## CsZrO2F in P4/mmm
DFT-r2SCAN results
net magnetization: 0.0 μ_B/atom

## In2(C2O4)(SeO3)2·4H2O in P-1
r2SCAN+rVV10 results
net magnetization: 0.0 μ_B/atom

## Li₃SbSe₃ in P2₁3
r2SCAN+rVV10 results
net magnetization: 0.0 μ_B/atom

## Re₂AgKO₈ in I4̄
r2SCAN+rVV10 results
net magnetization: 0.0 μ_B/atom

## Cu₃RbTe₂ in C2/m
DFT-r2SCAN results
net magnetization: 0.0 μ_B/atom

## sodium lanthanum oxide (NaLaO₂) in R3̄m
DFT-r2SCAN results
net magnetization: 0.0 μ_B/atom

## magnesium wolframate (MgWO₄) in C2/m
DFT-r2SCAN results
net magnetization: 0.0 μ_B/atom

## Cd₃BO₃As in R3c
DFT-r2SCAN results
net magnetization: 0.0 μ_B/atom

## BaB2Se4 in I4/m
r2SCAN+rVV10 results
net magnetization: 0.0 μ_B/atom

## Ta₃Rb₄SbO₁₂ in R3m
DFT-r2SCAN results
net magnetization: 0.0 μ_B/atom

## Mg₃N in P6₃/mmc
DFT-PBE results
net magnetization: 0.0 μ_B/atom

## CuCaSiH in P6̄m2
DFT-r2SCAN results
net magnetization: 0.0 μ_B/atom

## Al2WO6 in P-31m
r2SCAN+rVV10 results
net magnetization: 0.0 μ_B/atom

## SnInSe in R3̄m
r2SCAN+rVV10 results
net magnetization: 0.0 μ_B/atom

## GaRuY₅ in C2
DFT-r2SCAN results
net magnetization: 0.1 μ_B/atom

## indium zinc sulfide (ZnIn₂S₄) in P2₁/m
r2SCAN+rVV10 results
net magnetization: 0.0 μ_B/atom